We ran HISS on a missing oxygen atom with 2 added hydrogen atoms near the Si(001)/HfO2 interface (a-HfO2, 6.5 Å from interface 1 = upper Si(001) surface in contact with HfO2) (remark: one site in one model; a lower structure may be missing; not checked against measurements) and found that its passivation energy relative to H2 molecules (negative if exothermic) with the Fermi level at Si midgap is -1.04 eV. When an N vacancy with added H near the interface of Si3N4 on the polar faces of GaN (1.4 Å into the amorphous Si3N4 from interface 2, the N face, (000-1), of GaN against Si3N4) is calculated with DFT (r2SCAN) (remark: one site in one model; the passivant doesn't stay bonded at the defect; its depth differs with its charge; not checked against measurements), the passivation energy referenced to molecular H2 (negative = exothermic, EF at mid-gap of GaN) is -1.59 eV. When W on Zn's site with added H near the interface of amorphous HfO2 on amorphous InGaZn4O7 (0.3 Å into the amorphous HfO2 from interface 1) is calculated with HISS (remark: one site in one model; includes a wider rearrangement of the stack; the passivant doesn't stay bonded at the defect; not checked against measurements), the ΔE of the passivation reaction with H2 molecules as reference, EF = midgap of a-InGaZn4O7 (ΔE < 0 exothermic) is -1.44 eV. When a Si vacancy with added H near the interface of HfO2/SiO2 on Si0.75Ge0.25(001) strained to Si (3.1 Å from interface 1 into the Si0.75Ge0.25, whose upper (001) face abuts SiO2) is calculated with DFT (r2SCAN) (remark: one site in one model; the defect moves or rebonds away from this site; not checked against measurements), the passivation energy referenced to molecular H2 (negative = exothermic, EF at mid-gap of Si0.75Ge0.25) is -0.70 eV. We ran HISS on C on N's site with added H near the interface of Al2O3 on GaN(0001) (6.1 Å deep in GaN, interface 2, N-face (000-1) GaN/Al2O3) (remark: one site in one model; not checked against measurements) and found that its passivation energy referenced to molecular H2 (negative = exothermic, EF at mid-gap of GaN) is -0.27 eV. We ran HISS on F on N's site with added H near the interface of SiO2 on the polar faces of GaN (3.2 Å into the GaN from interface 1, the Ga face, (0001), of GaN against SiO2) (remark: one site in one model; not checked against measurements) and found that its passivation energy referenced to molecular H2 (negative = exothermic, EF at mid-gap of GaN) is 0.61 eV. When a vacancy on an O site with H incorporated, near the interface of Al2O3 on InP(001) with In termination (0.1 Å into the amorphous Al2O3 from interface 1, the upper cation-terminated (001) face of InP against Al2O3) is calculated with DFT (r2SCAN) (remark: one site in one model; includes a wider rearrangement of the stack; the passivant doesn't stay bonded at the defect; a nearby site is lower; a lower state of another sort isn't counted; not checked against measurements), the passivation energy referenced to molecular H2 (negative = exothermic, EF at mid-gap of InP) is -1.01 eV. We ran DFT (r2SCAN) on Ti on Ga's site with added H near the interface of amorphous HfO2 on amorphous InGaZnO4 (2.9 Å into the amorphous InGaZnO4 from interface 1) (remark: one site in one model; not checked against measurements) and found that its ΔE of the passivation reaction with H2 molecules as reference, EF = midgap of a-InGaZnO4 (ΔE < 0 exothermic) is -1.21 eV.